Calculated properties

| Crystal | Symmetry | System | Functional | Remark | Result |
|---|---|---|---|---|---|
| α-quartz SiO2(10-10) with 7.6 vicinal silanols per nm² | - | etch step (*O)3Si(OH) + H2O(g) → (*O)2Si(OH)2 + *OH (H2O breaking the Si-O back bond), 1.31 nm² cell | transition-state theory on RPBE//r2SCAN+rVV10 | r2SCAN+rVV10 missed its lab check on barriers | log10 of the rate of crossing the barrier in s⁻¹ (from the gas at 1 Torr, per free site, 25 °C) -32.7; log10 of the rate of crossing the barrier in s⁻¹ (from the gas at 1 Torr, per free site, 250 °C) -17.9; log10 of the rate of crossing the barrier in s⁻¹ (from the gas at 1 Torr, per free site, 600 °C) -9.9; log10 of the rate constant of crossing the barrier in s⁻¹ (from the adsorbed state, 25 °C) -25.3; log10 of the rate constant of crossing the barrier in s⁻¹ (from the adsorbed state, 250 °C) -9.2 |
| SiH3 adsorbed on Si-terminated TaSi2(10-12) precovered with 6.5 I per nm² | - | cell cross-section 1.53 nm^2 | rev-vdW-DF2 | this method missed its lab check on clean surfaces; the surface itself rearranges; the layer rearranges into a higher form than its reference, and a lower one may exist; an adsorbed state may be short-lived; the search may have missed a lower arrangement of the layer | formation energy (against SiH4(g) and H2(g)) 0.53 eV; change in adsorption energy from the clean surface (positive if weaker) 1.42 eV |
| amorphous In-Ga-Zn oxide (In:Ga:Zn = 2:1:3) | - | Zn atom (bonded to 4 O; 3.30 Å from the defect) at an O vacancy holding one H (charge +1; as H on metal; the missing O was bonded to 1 In and 2 Zn; nearest metals Zn at 1.8 Å, In at 2.0 Å, Zn at 2.6 Å, Zn at 3.4 Å and Zn at 3.4 Å) | DFT-r2SCAN | such values missed their lab check; a learned potential made the glass | quadrupole coupling C_Q of ⁶⁷Zn -28.6 MHz; field-gradient asymmetry η 0.47 |
| WZ-ZnO(10-10) (clean surface + 6.0 H_ads per nm²) | - | removal of one surface atom as H2O(g), 1.34 nm^2 surface supercell | HSE06//r2SCAN+rVV10 | not checked against measurements; an upper bound | removal energy (at the easiest site found, with any ligands taken from the surface) 1.46 eV |
| β-Si3N4(0001) with 6.0 NH2 and 6.0 NH per nm² | - | band of the N-H stretch of weakly hydrogen-bonded NH bonded to two Si (2 modes per cell) at the reacting site before the step N-H* + SiCl4 → N-SiCl3* + HCl, 1.5 nm² cell | DFT-PBEsol | - | mean length of the stretching bonds 1.040 Å |
| interstitial H in non-crystalline In-Hf oxide of metal ratio In:Hf = 5:1 | - | model 6 (155 atoms/cell) | DD-PBE0 | a learned potential made the glass; not checked against measurements | transition level below conduction band (+1/-1, between each charge's most stable site, counting only the hydride at -1) -0.84 eV; transition level below conduction band (+1/-1, between each charge's most stable site) -0.48 eV |
| amorphous In-Ga oxide (In:Ga = 1:2) | - | Ga atom (bonded to 5 O at 1.82 to 2.16 Å), defect-free, quenched sample 8 | r2SCAN with semicore states | such values missed their lab check; a learned potential made the glass | quadrupole coupling C_Q of ⁷¹Ga -29.4 MHz |
| amorphous InGaZnO4 | - | O atom (bonded to 4 Zn; 2.74 Å from the defect) at an O vacancy holding one H (charge -1; as H on metal; the missing O was bonded to 3 In and 1 Zn; nearest metals In at 2.1 Å, In at 2.1 Å, In at 2.4 Å, Zn at 2.4 Å and Zn at 3.0 Å) | LAK on r2SCAN geometries | such values missed their lab check; a learned potential made the glass; it may ionize in a larger cell; metals trap two of the electrons, and in HSE06 such forms are almost never as stable as charge +1 | quadrupole coupling C_Q of ¹⁷O 3.40 MHz |
| nickel monosilicide | Pnma, #62 | arsenic–oxygen pair, where arsenic replaces silicon and oxygen is displaced from the center of a vacant nickel site,, MnP-type, 96-site supercell, pair separation 2.89 Å, lattice-site separation 2.39 Å, no common host neighbors, O coordinated by 3 Si | DFT-r2SCAN | not checked against measurements; may include binding to the vacancy beside O | binding energy (positive if they attract) 0.302 eV |
| reaction Rh(MeCp)(chd)* → Rh(cyclo[CH2CHCHCHCHCH])(MeCp)* + H* on Rh(111) precovered with 7.6 CO per nm² | - | 1.57 nm² cell, chd: 1,3-cyclohexadiene | harmonic transition-state theory on RPBE//rev-vdW-DF2 | the barrier may be too high, as the path starts above the reactants' lowest state; may be too fast, as any rise to the separated fragments isn't counted; the reactant is unbound in this method, so this means little | log10 of the forward rate constant in s⁻¹ (200 °C) 12.1; log10 of the forward rate constant in s⁻¹ (300 °C) 12.3; log10 of the forward rate constant in s⁻¹ (400 °C) 12.4 |
| m-zirconia | - | Ti-for-Zr substitution neighboring a Ca-for-Zr substitution, defect charge -1, electron spin 1/2, point symmetry ~C1 | r2SCAN on HSE06 geometries | this charge is never the stable one | net spin on all the Ca atoms 0.01 electrons; net spin on all the O atoms 1.04 electrons; net spin on all the Ti atoms -0.02 electrons; net spin on all the Zr atoms -0.03 electrons |
| clean anatase TiO2(101) | - | O atom (bonded to C, and to Ti of the surface; one of 2 alike) of intact adsorbed W(CO)6, 0.86 nm⁻² coverage | r2SCAN ΔSCF on r2SCAN+rVV10 geometries | its lab check passed, but had no case like this | core-level O 1s binding energy (from the vacuum level of the adsorbate-free surface, calibrated to one measured line) 539.42 eV; core-level O 1s binding-energy shift (relative to the substrate's own line) 3.84 eV; initial-state part of the O 1s shift (relative to the substrate's own line) 2.71 eV; final-state (screening) part of the O 1s shift (relative to the substrate's own line) 1.13 eV |